Simulation summary

Q: What does B3LYP-D4/C-PCM give for the intermediate in the aqueous oxidation of the Si-Ge bond of Si(OH)3-Ge(GeH3)3 (a cluster model of SiGe) by HO2⁻ (3 further explicit waters, etchant at 1 mol/L, multistep oxidation; at this point: adduct)?
A: The interatomic distance r(Si-Ge) for the bond to the departing group is 2.438 Å.